According to r2SCAN, Zr2NiAlSi3Te2 [C2221] has a total magnetic moment per atom of 0.0 Bohr magnetons per atom.
According to RPBE, the (10-11) surface of Pt3B [P6322] has a specific surface energy of 1.2 J/m2.